Computed values

Crystal; System; Method; Remark; Result
amorphous In-Ga-Zn oxide (In:Ga:Zn = 1:4:1); "O atom (neighbours Ga at 1.84 Å (which has 4 O), Ga at 1.90 Å (5 O), Ga at 1.91 Å (3 O); 2.96 Å from the defect) at an O vacancy (charge 0; the missing O was bonded to 1 In and 2 Ga; nearest metals Ga at 1.3 Å, Ga at 1.7 Å, In at 2.5 Å, Ga at 3.1 Å and Ga at 3.4 Å), 1 eV broadening, energy scale calibrated to ZnO's measured peak"; r2SCAN with a full core hole; "not checked against measurements; a learned potential made the glass"; "peak cross-section of the O K-edge absorption (1st of 2 peaks) 1.12 Mb; peak cross-section of the O K-edge absorption (2nd of 2 peaks) 0.98 Mb"
InGaZnO4 (amorphous, low density, 5.53 g/cm³); "O atom (neighbours Ga at 1.86 Å (which has 4 O), Zn at 2.01 Å (3 O), Zn at 2.04 Å (4 O), In at 2.56 Å (6 O); 2.45 Å from the defect) at an O vacancy (charge +2; the missing O was bonded to 2 Ga and 2 Zn; nearest metals Zn at 2.1 Å, Ga at 2.3 Å, Ga at 2.4 Å, Zn at 2.4 Å and Ga at 2.9 Å), 1 eV broadening, energy scale calibrated to ZnO's measured peak"; LAK with a full core hole on r2SCAN geometries; "not checked against measurements; a learned potential made the glass"; "peak cross-section of the O K-edge absorption (1st of 2 peaks) 1.03 Mb; peak cross-section of the O K-edge absorption (2nd of 2 peaks) 0.63 Mb"
amorphous InGaO_x (In/Ga = 1/2); O atom (neighbours Ga at 1.84 Å (which has 4 O), Ga at 1.87 Å (5 O), Ga at 1.91 Å (4 O)), defect-free, quenched sample 8, 1 eV broadening, energy scale calibrated to ZnO's measured peak; LAK with a full core hole on r2SCAN geometries; "not checked against measurements; a learned potential made the glass"; peak cross-section of the O K-edge absorption (the only peak) 1.53 Mb
amorphous indium gallium zinc oxide with an atomic ratio of In:Ga:Zn = 1:3:2; O atom (neighbours Ga at 1.89 Å (which has 5 O), Ga at 1.90 Å (4 O), Zn at 1.95 Å (4 O), Zn at 2.32 Å (5 O)), defect-free, quenched sample 6, 1 eV broadening, energy scale calibrated to ZnO's measured peak; r2SCAN with a full core hole; "not checked against measurements; a learned potential made the glass"; peak cross-section of the O K-edge absorption (the only peak) 1.21 Mb
amorphous InGaO_x (In/Ga = 2/1); "O atom (neighbours Ga at 1.87 Å (which has 4 O), Ga at 1.88 Å (4 O), In at 2.15 Å (5 O); 1.97 Å from the defect) at an O vacancy (charge 0; the missing O was bonded to 3 In and 1 Ga; nearest metals In at 1.7 Å, In at 2.0 Å, Ga at 2.2 Å, In at 2.7 Å and Ga at 3.3 Å), 1 eV broadening, energy scale calibrated to ZnO's measured peak"; r2SCAN with half a core hole; "not checked against measurements; a learned potential made the glass; includes a lasting rearrangement of the glass"; "peak cross-section of the O K-edge absorption (1st of 4 peaks) 1.35 Mb; peak cross-section of the O K-edge absorption (2nd of 4 peaks) 1.33 Mb; peak cross-section of the O K-edge absorption (3rd of 4 peaks) 0.74 Mb; peak cross-section of the O K-edge absorption (4th of 4 peaks) 0.79 Mb"
amorphous In-Ga-Zn oxide (In:Ga:Zn = 3:2:1); O atom (neighbours In at 2.08 Å (which has 5 O), In at 2.12 Å (6 O), In at 2.15 Å (6 O), In at 2.18 Å (6 O)), defect-free, quenched sample 8, 1 eV broadening, energy scale calibrated to ZnO's measured peak; r2SCAN with a full core hole; "not checked against measurements; a learned potential made the glass"; "peak cross-section of the O K-edge absorption (1st of 3 peaks) 0.95 Mb; peak cross-section of the O K-edge absorption (2nd of 3 peaks) 0.86 Mb; peak cross-section of the O K-edge absorption (3rd of 3 peaks) 0.46 Mb"
amorphous Ga2O3; "O atom (neighbours Ga at 1.86 Å (which has 4 O), Ga at 1.87 Å (4 O), Ga at 1.92 Å (4 O); 2.36 Å from the defect) at an O vacancy (charge 0; the missing O was bonded to 3 Ga; nearest metals Ga at 1.6 Å, Ga at 1.8 Å, Ga at 2.1 Å, Ga at 3.1 Å and Ga at 3.3 Å), 1 eV broadening, energy scale calibrated to ZnO's measured peak"; LAK with a full core hole on r2SCAN geometries; "not checked against measurements; a learned potential made the glass"; "peak cross-section of the O K-edge absorption (1st of 4 peaks) 1.00 Mb; peak cross-section of the O K-edge absorption (2nd of 4 peaks) 0.96 Mb; peak cross-section of the O K-edge absorption (3rd of 4 peaks) 0.69 Mb; peak cross-section of the O K-edge absorption (4th of 4 peaks) 0.51 Mb"
amorphous indium gallium zinc oxide with an atomic ratio of In:Ga:Zn = 3:1:1; "O atom (of a hydroxyl; neighbours Zn at 2.02 Å (which has 4 O), In at 2.19 Å (6 O), In at 2.35 Å (6 O); H at 0.990 Å; 0.99 Å from the defect) at interstitial H (charge +1; as a hydroxyl; nearest metals Zn at 2.3 Å, In at 2.6 Å, In at 2.6 Å, In at 2.6 Å and In at 3.0 Å), 1 eV broadening, energy scale calibrated to ZnO's measured peak"; r2SCAN with half a core hole; "not checked against measurements; a learned potential made the glass; the structure isn't a minimum in HSE06; includes a lasting rearrangement of the glass"; "peak cross-section of the O K-edge absorption (1st of 2 peaks) 0.99 Mb; peak cross-section of the O K-edge absorption (2nd of 2 peaks) 1.24 Mb"
amorphous InZnO_x (In/Zn = 2/1); O atom (neighbours Zn at 1.94 Å (which has 4 O), In at 2.15 Å (6 O), Zn at 2.21 Å (5 O), In at 2.23 Å (5 O)), defect-free, quenched sample 4, 1 eV broadening, energy scale calibrated to ZnO's measured peak; LAK with a full core hole on r2SCAN geometries; "not checked against measurements; a learned potential made the glass"; "peak cross-section of the O K-edge absorption (1st of 3 peaks) 1.02 Mb; peak cross-section of the O K-edge absorption (2nd of 3 peaks) 0.68 Mb; peak cross-section of the O K-edge absorption (3rd of 3 peaks) 0.51 Mb"
amorphous indium gallium zinc oxide with an atomic ratio of In:Ga:Zn = 4:1:1; O atom (neighbours Ga at 1.92 Å (which has 4 O), In at 2.13 Å (6 O), In at 2.30 Å (6 O), In at 2.34 Å (6 O)), defect-free, quenched sample 6, 1 eV broadening, energy scale calibrated to ZnO's measured peak; LAK with a full core hole on r2SCAN geometries; "not checked against measurements; a learned potential made the glass"; "peak cross-section of the O K-edge absorption (1st of 2 peaks) 1.32 Mb; peak cross-section of the O K-edge absorption (2nd of 2 peaks) 0.81 Mb"
amorphous InZnO_x (In/Zn = 5/1); O atom (neighbours Zn at 1.98 Å (which has 4 O), In at 2.13 Å (4 O), In at 2.14 Å (6 O), In at 2.23 Å (6 O)), defect-free, quenched sample 4, 1 eV broadening, energy scale calibrated to ZnO's measured peak; LAK with a full core hole on r2SCAN geometries; "not checked against measurements; a learned potential made the glass"; "peak cross-section of the O K-edge absorption (1st of 2 peaks) 1.12 Mb; peak cross-section of the O K-edge absorption (2nd of 2 peaks) 0.98 Mb"
amorphous GaZnO_x (Ga/Zn = 1/1); O atom (neighbours Ga at 1.83 Å (which has 4 O), Ga at 1.83 Å (4 O), Zn at 1.95 Å (4 O)), defect-free, quenched sample 5, 1 eV broadening, energy scale calibrated to ZnO's measured peak; r2SCAN with half a core hole; "not checked against measurements; a learned potential made the glass"; "peak cross-section of the O K-edge absorption (1st of 2 peaks) 1.68 Mb; peak cross-section of the O K-edge absorption (2nd of 2 peaks) 0.46 Mb"
amorphous GaZnO_x (Ga/Zn = 5/1); mean spectrum of 64 random O atoms, defect-free, 1 eV broadening, energy scale calibrated to ZnO's measured peak; LAK with a full core hole on r2SCAN geometries; "not checked against measurements; a learned potential made the glass"; peak cross-section of the O K-edge absorption (the only peak) 1.05 Mb
amorphous GaZnO_x (Ga/Zn = 1/5); O atom (neighbours Zn at 2.00 Å (which has 4 O), Zn at 2.01 Å (4 O), Zn at 2.03 Å (4 O), Zn at 2.07 Å (4 O)), defect-free, quenched sample 1, 1 eV broadening, energy scale calibrated to ZnO's measured peak; LAK with a full core hole on r2SCAN geometries; "not checked against measurements; a learned potential made the glass"; "peak cross-section of the O K-edge absorption (1st of 2 peaks) 1.20 Mb; peak cross-section of the O K-edge absorption (2nd of 2 peaks) 0.69 Mb"
amorphous InGaO_x (In/Ga = 1/5); "O atom (neighbours Ga at 1.78 Å (which has 4 O), Ga at 1.86 Å (5 O); 2.41 Å from the defect) at an O vacancy (charge +2; the missing O was bonded to 3 Ga; nearest metals Ga at 1.9 Å, Ga at 2.2 Å, Ga at 2.8 Å, Ga at 3.0 Å and Ga at 3.3 Å), 1 eV broadening, energy scale calibrated to ZnO's measured peak"; r2SCAN with half a core hole; "not checked against measurements; a learned potential made the glass; includes a lasting rearrangement of the glass"; "peak cross-section of the O K-edge absorption (1st of 3 peaks) 1.07 Mb; peak cross-section of the O K-edge absorption (2nd of 3 peaks) 1.17 Mb; peak cross-section of the O K-edge absorption (3rd of 3 peaks) 0.46 Mb"
amorphous GaZnO_x (Ga/Zn = 2/1); "O atom (neighbours Ga at 1.86 Å (which has 4 O), Ga at 1.88 Å (4 O), Zn at 1.95 Å (4 O); 2.94 Å from the defect) at an O vacancy (charge +2; the missing O was bonded to 2 Ga and 1 Zn; nearest metals Ga at 2.3 Å, Ga at 2.5 Å, Ga at 2.6 Å, Zn at 3.1 Å and Ga at 3.4 Å), 1 eV broadening, energy scale calibrated to ZnO's measured peak"; r2SCAN with half a core hole; "not checked against measurements; a learned potential made the glass"; "peak cross-section of the O K-edge absorption (1st of 3 peaks) 0.98 Mb; peak cross-section of the O K-edge absorption (2nd of 3 peaks) 0.89 Mb; peak cross-section of the O K-edge absorption (3rd of 3 peaks) 1.25 Mb"
amorphous indium gallium zinc oxide with an atomic ratio of In:Ga:Zn = 2:1:3; O atom (neighbours Ga at 1.89 Å (which has 5 O), Zn at 2.02 Å (4 O), Zn at 2.06 Å (4 O), In at 2.20 Å (6 O)), defect-free, quenched sample 1, 1 eV broadening, energy scale calibrated to ZnO's measured peak; r2SCAN with half a core hole; "not checked against measurements; a learned potential made the glass"; "peak cross-section of the O K-edge absorption (1st of 2 peaks) 1.18 Mb; peak cross-section of the O K-edge absorption (2nd of 2 peaks) 0.86 Mb"
amorphous GaZnO_x (Ga/Zn = 1/2); mean spectrum of 8 random O atoms, defect-free, quenched sample 7, 1 eV broadening, energy scale calibrated to ZnO's measured peak; r2SCAN with a full core hole; "not checked against measurements; a learned potential made the glass"; peak cross-section of the O K-edge absorption (the only peak) 1.05 Mb
In2O3 in the amorphous phase; "O atom (of a hydroxyl; neighbours In at 2.19 Å (which has 6 O), In at 2.32 Å (6 O), In at 2.43 Å (7 O); H at 0.976 Å; 0.98 Å from the defect) at interstitial H (charge +1; as a hydroxyl; nearest metals In at 2.4 Å, In at 2.7 Å, In at 2.7 Å, In at 2.8 Å and In at 2.8 Å), 1 eV broadening, energy scale calibrated to ZnO's measured peak"; r2SCAN with a full core hole; "not checked against measurements; a learned potential made the glass"; "peak cross-section of the O K-edge absorption (1st of 3 peaks) 1.13 Mb; peak cross-section of the O K-edge absorption (2nd of 3 peaks) 0.85 Mb; peak cross-section of the O K-edge absorption (3rd of 3 peaks) 0.39 Mb"
amorphous InGaO_x (In/Ga = 3/1); O atom (neighbours Ga at 1.93 Å (which has 4 O), In at 2.13 Å (5 O), In at 2.27 Å (6 O), In at 2.29 Å (6 O)), defect-free, quenched sample 5, 1 eV broadening, energy scale calibrated to ZnO's measured peak; LAK with a full core hole on r2SCAN geometries; "not checked against measurements; a learned potential made the glass"; "peak cross-section of the O K-edge absorption (1st of 2 peaks) 1.07 Mb; peak cross-section of the O K-edge absorption (2nd of 2 peaks) 0.92 Mb"
amorphous indium gallium zinc oxide with an atomic ratio of In:Ga:Zn = 3:1:2; "O atom (of a hydroxyl; neighbours In at 2.08 Å (which has 6 O), In at 2.13 Å (6 O), Zn at 2.15 Å (5 O); H at 1.005 Å; 1.01 Å from the defect) at interstitial H (charge +1; as a hydroxyl; nearest metals In at 2.5 Å, Ga at 2.5 Å, In at 2.6 Å, In at 2.7 Å and Zn at 2.8 Å), 1 eV broadening, energy scale calibrated to ZnO's measured peak"; r2SCAN with half a core hole; "not checked against measurements; a learned potential made the glass"; "peak cross-section of the O K-edge absorption (1st of 3 peaks) 0.65 Mb; peak cross-section of the O K-edge absorption (2nd of 3 peaks) 1.42 Mb; peak cross-section of the O K-edge absorption (3rd of 3 peaks) 1.38 Mb"
amorphous In-Zn oxide (In:Zn = 1:1); O atom (neighbours Zn at 2.06 Å (which has 4 O), Zn at 2.17 Å (5 O), In at 2.22 Å (6 O), In at 2.29 Å (6 O), In at 2.29 Å (6 O)), defect-free, quenched sample 6, 1 eV broadening, energy scale calibrated to ZnO's measured peak; r2SCAN with half a core hole; "not checked against measurements; a learned potential made the glass"; "peak cross-section of the O K-edge absorption (1st of 3 peaks) 1.05 Mb; peak cross-section of the O K-edge absorption (2nd of 3 peaks) 1.03 Mb; peak cross-section of the O K-edge absorption (3rd of 3 peaks) 1.22 Mb"
amorphous indium gallium zinc oxide with an atomic ratio of In:Ga:Zn = 5:1:6; "O atom (of a hydroxyl; neighbours Zn at 2.01 Å (which has 4 O), Zn at 2.08 Å (4 O), Zn at 2.14 Å (5 O); H at 0.974 Å; 0.97 Å from the defect) at interstitial H (charge +1; as a hydroxyl; nearest metals Zn at 2.5 Å, Zn at 2.5 Å, Zn at 2.5 Å, Zn at 2.6 Å and Zn at 2.8 Å), 1 eV broadening, energy scale calibrated to ZnO's measured peak"; r2SCAN with a full core hole; "not checked against measurements; a learned potential made the glass; includes a lasting rearrangement of the glass"; peak cross-section of the O K-edge absorption (the only peak) 1.71 Mb
amorphous In-Ga-Zn oxide (In:Ga:Zn = 10:1:1); O atom (neighbours Zn at 1.90 Å (which has 5 O), In at 2.13 Å (5 O), In at 2.14 Å (6 O)), defect-free, quenched sample 5, 1 eV broadening, energy scale calibrated to ZnO's measured peak; r2SCAN with a full core hole; "not checked against measurements; a learned potential made the glass"; "peak cross-section of the O K-edge absorption (1st of 5 peaks) 0.71 Mb; peak cross-section of the O K-edge absorption (2nd of 5 peaks) 0.78 Mb; peak cross-section of the O K-edge absorption (3rd of 5 peaks) 0.66 Mb; peak cross-section of the O K-edge absorption (4th of 5 peaks) 0.42 Mb; peak cross-section of the O K-edge absorption (5th of 5 peaks) 0.43 Mb"
amorphous InGaO_x (In/Ga = 1/1); "O atom (neighbours In at 2.04 Å (which has 5 O), In at 2.06 Å (6 O), In at 2.10 Å (5 O); 2.69 Å from the defect) at an O vacancy (charge 0; the missing O was bonded to 3 In and 1 Ga; nearest metals In at 1.7 Å, Ga at 1.8 Å, In at 2.2 Å, In at 2.6 Å and Ga at 3.0 Å), 1 eV broadening, energy scale calibrated to ZnO's measured peak"; r2SCAN with a full core hole; "not checked against measurements; a learned potential made the glass"; "peak cross-section of the O K-edge absorption (1st of 3 peaks) 0.91 Mb; peak cross-section of the O K-edge absorption (2nd of 3 peaks) 0.68 Mb; peak cross-section of the O K-edge absorption (3rd of 3 peaks) 0.63 Mb"
amorphous indium gallium zinc oxide with an atomic ratio of In:Ga:Zn = 2:3:1; "O atom (neighbours In at 2.08 Å (which has 5 O), In at 2.08 Å (6 O), Zn at 2.15 Å (5 O), In at 2.50 Å (5 O); 3.76 Å from the defect) at an O vacancy (charge 0; the missing O was bonded to 3 In and 1 Ga; nearest metals In at 1.7 Å, In at 2.3 Å, Ga at 2.5 Å, Ga at 2.8 Å and In at 2.8 Å), 1 eV broadening, energy scale calibrated to ZnO's measured peak"; LAK with a full core hole on r2SCAN geometries; "not checked against measurements; a learned potential made the glass"; "peak cross-section of the O K-edge absorption (1st of 2 peaks) 0.69 Mb; peak cross-section of the O K-edge absorption (2nd of 2 peaks) 0.75 Mb"
amorphous indium gallium zinc oxide with an atomic ratio of In:Ga:Zn = 1:1:2; O atom (neighbours Ga at 1.91 Å (which has 4 O), Ga at 1.94 Å (4 O), Zn at 1.95 Å (4 O)), defect-free, quenched sample 6, 1 eV broadening, energy scale calibrated to ZnO's measured peak; r2SCAN with half a core hole; "not checked against measurements; a learned potential made the glass"; "peak cross-section of the O K-edge absorption (1st of 4 peaks) 1.08 Mb; peak cross-section of the O K-edge absorption (2nd of 4 peaks) 1.16 Mb; peak cross-section of the O K-edge absorption (3rd of 4 peaks) 0.99 Mb; peak cross-section of the O K-edge absorption (4th of 4 peaks) 0.59 Mb"
amorphous indium gallium zinc oxide with an atomic ratio of In:Ga:Zn = 5:1:3; O atom (neighbours Ga at 1.81 Å (which has 4 O), In at 2.10 Å (5 O), In at 2.16 Å (6 O)), defect-free, quenched sample 5, 1 eV broadening, energy scale calibrated to ZnO's measured peak; LAK with a full core hole on r2SCAN geometries; "not checked against measurements; a learned potential made the glass"; "peak cross-section of the O K-edge absorption (1st of 3 peaks) 0.91 Mb; peak cross-section of the O K-edge absorption (2nd of 3 peaks) 0.81 Mb; peak cross-section of the O K-edge absorption (3rd of 3 peaks) 0.43 Mb"
amorphous indium gallium zinc oxide with an atomic ratio of In:Ga:Zn = 2:1:1; "O atom (neighbours Ga at 1.83 Å (which has 4 O), Zn at 2.04 Å (4 O), In at 2.13 Å (5 O), Zn at 2.32 Å (4 O); 2.01 Å from the defect) at an O vacancy (charge +2; the missing O was bonded to 1 In, 1 Ga and 2 Zn; nearest metals Zn at 1.9 Å, In at 2.4 Å, Zn at 2.8 Å, Ga at 2.8 Å and Ga at 3.6 Å), 1 eV broadening, energy scale calibrated to ZnO's measured peak"; LAK with a full core hole on r2SCAN geometries; "not checked against measurements; a learned potential made the glass; includes a lasting rearrangement of the glass"; peak cross-section of the O K-edge absorption (the only peak) 1.16 Mb
amorphous indium gallium zinc oxide with an atomic ratio of In:Ga:Zn = 1:2:1; "O atom (neighbours Ga at 1.85 Å (which has 4 O), Ga at 2.08 Å (5 O), In at 2.12 Å (5 O); 2.16 Å from the defect) at an O vacancy (charge +2; the missing O was bonded to 1 In and 3 Ga; nearest metals In at 2.0 Å, Ga at 2.3 Å, Ga at 2.3 Å, Ga at 2.6 Å and Ga at 3.4 Å), 1 eV broadening, energy scale calibrated to ZnO's measured peak"; LAK with a full core hole on r2SCAN geometries; "not checked against measurements; a learned potential made the glass; includes a lasting rearrangement of the glass"; "peak cross-section of the O K-edge absorption (1st of 3 peaks) 0.98 Mb; peak cross-section of the O K-edge absorption (2nd of 3 peaks) 0.90 Mb; peak cross-section of the O K-edge absorption (3rd of 3 peaks) 0.40 Mb"